Computed values

Crystal, System, Functional, Remark, Shortest Ir–Ir bond length [Å], Longest Ir-Ir bond distance [Å], Length of the Ir-W bond to the adsorbed species [Å]
bare Ir(111), "surface Ir atom (bonded to 9 Ir, and to W of the adsorbate; level with the adsorbate-free surface's top heavy atom; one of 2 alike) beside reacted W(CO)6 (split into C4O4W (on Ir) and 2 × CO (on Ir)), coverage 0.98 per nm²", r²SCAN+rVV10, other products may be lower, 2.69, 2.81, 2.66